Calculated properties

Hg5SeTe4 in I-4m2 (+1.8% shear strain between [001] and [110]) was studied in GGA-PBEsol, where its E(ε) − E(0) equals 0.655 meV per atom and its shear stress equals 0.352 GPa.

TaMoSi in P-62m was studied in GGA-PBEsol, where its density of states N(E) averaged over approximately EF ± 0.2 eV equals 0.354 states/eV per atom.

NbMoPt6 in P4/mmm (-1.5% biaxial strain in the (001) plane) was studied in PET-OMat-S (machine-learned potential), where its V/N equals 15.6 A^3/atom.

trigonal NiSb₄Te₇ in No. 164 (at a pressure of 4 GPa) was studied in rev-vdW-DF2 (remark: doubtful: the average over energy may be far from the value at the Fermi level itself, and can even change the other way), where its density of states N(E) averaged over approximately EF ± 0.4 eV equals 0.464 states/eV per atom.

Within MACE-MPA-0 (machine-learned potential), monoclinic AlTa₃C₄ in No. 12 (remark: without LO-TO splitting) is found to have a top zone-centre optical mode of 676 1/cm.

Ba3MnBi2O9 in P-3m1 was studied in HSEsol, where its density of states N(E) averaged over approximately EF ± 0.4 eV equals 0.071 states/eV per atom, its spin polarization P close to the Fermi level equals 10.69 % and its largest local spin magnetic moment μ_spin equals 3.060 Bohr magnetons.

hexagonal Ga₅C₃N in No. 186 was studied in r²SCAN, where its ΔHf equals 0.21 eV per atom.

Within mTASK, trigonal RbAlSe₂O₈ in No. 164 (at a pressure of 8 GPa) (remark: doubtful) is found to have a hole effective mass mh* harmonically averaged over directions of 3.179 m_e.